Computed values

According to r2SCAN+rVV10 shifted to the HSE06 gap, C3H12BiCl3N6S3 (space group Cc) has a refractive index at 589 nm nearly normal to the bc plane of 1.97, an index of refraction along b at a wavelength of 589 nm of 2.01 and a refractive index (589 nm, 3° from c) of 2.05.

At the r2SCAN+rVV10 level, AtBiS (space group P21/m, monoclinic) shows an EFG tensor eigenvalue V_zz for Bi of -13.5 ×10²¹ V/m², a bismuth electric field gradient (EFG) asymmetry parameter of 0.53, a magnitude of C_Q(Bi) of 138 MHz, a Bi NQR frequency ν_NQR (highest line) of 22.4 MHz, an EFG tensor eigenvalue V_zz for S of -3.47 ×10²¹ V/m² and a sulfur electric field gradient (EFG) asymmetry parameter of 0.38.

At the r2SCAN level, vanadium diantimonide (space group C2/m, monoclinic) shows a ρλ along the worst axis of 275 ×10⁻¹⁶ Ω m².

According to r2SCAN+rVV10, LiNp2Rb3Se6 (space group C2/m, monoclinic) has a ΔH_f of -1.59 eV atom⁻¹.

At the r2SCAN level, Al3Ba2Pd4 (space group Cmce, orthorhombic) shows a ΔH_f of -0.63 eV atom⁻¹.

According to r2SCAN, Cu6Ge2Y (space group P4/mmm, tetragonal) has a reflectivity at 450 nm of 52 %, a reflectivity at 550 nm of 56 %, a reflectivity at 633 nm of 61 % and a reflectivity at 650 nm of 62 %.

According to r2SCAN, B4InSc3 (space group Pmmm, orthorhombic) has a G of 113 GPa, a Young's modulus E of 264 GPa, a Poisson coefficient of 0.17, a D_calc of 4.72 g/cm³, a bulk modulus (K) of 127 GPa and a universal elastic anisotropy index of 1.2.

At the r2SCAN level, Al3MgY6 (space group P21/m, monoclinic) shows a bulk modulus K of 51 GPa.